DFT results

Formula  System  Functional  Remark  Result
vacuum-separated HfO2 (011) slab containing 8 cation planes and constructed from the non-centrosymmetric orthorhombic structure (space group Pca2_1)  polar axis ∥ c, double-sided H2O adsorption at 3 per 37 Å² per face  one-shot HSE06 on r²SCAN+rVV10 orbitals and geometries  the same calculation in r2SCAN+rVV10 missed its lab check; includes the effect of the field from its faces' net charge; the bare film is only metastable  energy change from the bare film (per H2O taken up, negative if favorable) -1.269 eV
vacuum-separated Hf0.5Zr0.5O2 (101) slab containing 8 cation planes and constructed from the non-centrosymmetric orthorhombic structure (space group Pca2_1)  polar axis [001], Hf planes alternating with Zr planes, adsorbed Cl⁻ (positive face) and H⁺ (negative face), each at a coverage of 1 per 37 Å²  r²SCAN+rVV10  not checked against measurements; the bare film is only metastable  energy change from the bare film (per pair of charges put on the faces, taking up HCl, negative if favorable) -3.844 eV
a free-standing (100) film of 6 cation layers cut from non-polar orthorhombic (Pbcn) ZrO2  indexed on a 5.0 × 5.6 × 5.2 Å cell, with 1 HF taken up on each face per 29 Å² cell  r²SCAN+rVV10  not checked against measurements; the Pbcn crystal isn't quite a minimum; the bare film is only metastable  energy change from the bare film (per HF taken up, negative if favorable) -2.914 eV